First-principles data

RPBE on r2SCAN+rVV10 geometries predicts that (001)-oriented polar orthorhombic Hf$_{0.5}$Zr$_{0.5}$O$_{2}$ (space group Pca2_1) between short-circuited (110)-oriented molybdenum electrodes (8 cation planes thick, ordered alloy, bcc Mo strained to fit the film, single domain, polarization counted from cubic fluorite, with In in place of all the outermost cations and 1/2 O removed for each outermost cation at its top interface) (remark: not checked against measurements; an interface reacted; such voltages were far off in lab checks, mostly with the wrong sign) has a built-in voltage (Φ$_{Bn}$,top − Φ$_{Bn}$,bottom)/q at D = 0 of 1.46 V.